- clean Ru(0001) vs. amorphous HfO2 with 6.7 OH/nm², initial uptake of tetrakis(dimethylamido)hafnium after the inhibitor chlorotrimethylsilane (100 Pa; a full layer wherever it stays), precursor at 10 Pa: transition-state theory on rev-vdW-DF2//r²SCAN+rVV10 (no better than guessing on published processes) (remark: this method missed its lab check on sticking probabilities; first steps on ideal surfaces, not a film's selectivity; one patch of a glass that a learned potential made; this approach missed its lab check on selectivity; uptake on HfO2 is rough; uptake on Ru(0001) may be too high) log10 of the ratio of the uptake rate on Ru(0001) to that on HfO2 at 150 °C 0.0, log10 of the ratio of the uptake rate on Ru(0001) to that on HfO2 at 250 °C 0.0